{"formula": "TiNb₄In", "sg": "No. 65", "xc": "GGA-PBEsol", "ΔEf [eV per atom]": -0.1}
{"formula": "Ba2Pd3", "sg": "Cmce", "xc": "r²SCAN", "shear modulus of elasticity [GPa]": 18, "E [GPa]": 49}
{"formula": "ZrSn₁₅O₃₂", "sg": "No. 69", "xc": "r2SCANh", "total magnetic moment per atom [μ_B/atom]": 0.0}
{"formula": "β-ZrSi", "sg": "No. 63", "xc": "r²SCAN", "crystallographic density Dx [g/cm³]": 5.62, "formation energy ΔEcp relative to the most competing phases [meV atom⁻¹]": -103, "cohesive energy per atom [eV per atom]": 6.16, "DOS at EF [per eV per atom]": 0.24, "experiment": "ZrSi (B27 orthorhombic, Pnma): density = 5.56 g/cm³"}
{"formula": "Ti11B24As", "sg": "R-3m", "xc": "r²SCAN", "ΔEf [eV per atom]": -0.9}
{"formula": "Cu₃GaS₄", "sg": "No. 121", "xc": "r2SCAN+rVV10", "shear modulus of elasticity [GPa]": 26, "E [GPa]": 71}
{"formula": "Sr₂RhO₃", "sg": "No. 71", "case": "B in an interstitial position (Bᵢ)", "xc": "r²SCAN", "ΔV_rel(B_i) [Å³]": 14.2, "change in the cell's net magnetic moment due to a single boron interstitial [μ_B]": 9}
{"formula": "ZnAl2GeN4", "sg": "Pmn21", "case": "(010) surface", "xc": "r2SCAN+rVV10", "remark": "about 0.6 eV less on a face of like energy", "EA (semi-local DFT) [eV]": 2.90, "ionization potential (semilocal DFT) [eV]": 6.44}
{"formula": "TaV2C2", "sg": "R-3m", "xc": "DFT-LDA", "shear modulus of elasticity [GPa]": 139, "E [GPa]": 355}
{"formula": "Pd₄Sn₃(110)", "sg": "No. 139", "xc": "the study of adsorption in HSE06 (starting from r2SCAN's structures)", "hybrid-DFT (HSE06) adsorption energy for *H [eV]": 0.05, "E_ads of CO (HSE06) [eV]": -0.517, "ΔE_ads(H) − ΔE_ads(CO) (HSE06) [eV]": 0.57}
{"formula": "PdAu(02-21)", "sg": "No. 166", "xc": "RPBE", "E_vac − EF [eV]": 5.0}
{"formula": "PrH2I", "sg": "R-3m", "xc": "HSE", "remark": "4f levels left out", "calculated Eg^dir [eV]": 2.69, "calculated band gap with SOC [eV]": 2.40}